First-principles data

Within r2SCAN+rVV10, a gain peak (mostly the O-H stretch of OH bonded to Hf and Si) in the infrared difference spectrum (after less before, reacting groups only, field normal to the surface, 20 cm-1 line width) of the step O-H* + Hf(NEt2)4 → O-Hf(NEt2)3* + HNEt2 on hydroxylated α-cristobalite SiO2(101) (single silanols, 4.9 OH/nm²) (lateral cell size 1.6 nm²) (remark: such values missed their lab check in r2SCAN+rVV10; the product may have lower forms) is found to have a band position (harmonic approximation) of 3685 1/cm.